We ran PET-MAD-S 1.6 (machine-learned potential) on CaPdGe [P2₁/c, No. 14] and found that its lowest optical phonon at the zone centre (negative if imaginary) is 58.32 cm⁻¹.

We ran DFT (PBEsol) on neutral v_Mg in MgAuCu₂ [P4/mmm, No. 123] (32-atom cell) and found that its density of states within about 0.4 eV of the Fermi level is 0.314 states/eV per atom.

We ran DFT (PBEsol) on Ti₄RuAlN₂ [P-6m2, No. 187] and found that its formation energy is -1.23 eV per atom.

We ran mBJ on CsKMg₂As₂ [P4mm, No. 99] and found that its hole mass (harmonic mean over directions) is 0.788 m_e.

When a (100) slab of Ta₃NbV [C2/m, No. 12] (6.6 Å film) is calculated with HSE12s, the work function is 3.65 eV.

When the (100) surface of Sc2AgGa2 [P4/mbm] (6.7 Å film) is calculated with DFT (r2SCAN), the surface energy is 1.59 J/m².

We ran DFT (r2SCAN) on neutral v_Cu in KCuTe [P-6m2, No. 187] (24-atom cell, from the pure elements) and found that its formation energy is -0.01 eV.

When a (0001) slab of MgNi₂Cu₃ [R-3m, No. 166] (12.5 Å film) is calculated with r2SCAN+rVV10, the work function is 4.24 eV.

We ran PET-OMAD-S (machine-learned potential) on a (100) slab of MgSc₂Pt₂ [P4/mbm, No. 127] (3.7 Å film) and found that its surface energy is 1.47 J/m².

We ran DFT (PBEsol) on the (010) surface of PtSn2 [P21/c] (13.1 Å film) and found that its work function is 4.26 eV.

We ran DFT (r2SCAN) on a (001) slab of Rh₈Co [I4/mmm, No. 139] (5.6 Å film) (remark: not the ground state; doubtful) and found that its net magnetic moment is 0.47 μB per atom.

We ran DFT (r2SCAN) on a (010) slab of FeCo₅ [Cmmm, No. 65] (5.3 Å film) and found that its net magnetic moment is 2.07 μB per atom.

When Mn₂Fe₂Pd₃Ni [F222, No. 22] is calculated with DFT (PBEsol), the density is 9.476 g/cm³, the mean distance to the nearest neighbour is 2.600 Å, the mean distance from Mn to its 12 nearest neighbours is 2.650 Å and the mean distance from Fe to its 12 nearest neighbours is 2.651 Å.

When neutral v_Nb in Nb₃Ni [Pm-3n, No. 223] (32-atom cell) is calculated with HSEsol, the density of states within about 0.4 eV of the Fermi level is 0.702 states/eV per atom.

When Mn_Cd (next to 3 S and 3 Se) in PbCd₄S₃Se₂ [C2/m, No. 12] (1 in 12) is calculated with DFT (PBEsol), the calculated widest gap near the Fermi level is 0.202 eV and the calculated gap between filled and empty levels is 0.202 eV.

When Te_Cl (2-fold site) in H₄CdCN₂OCl₂ [P-1, No. 2] (1 in 8) is calculated with HSE06+D3(BJ), the substitution energy is 3.24 eV.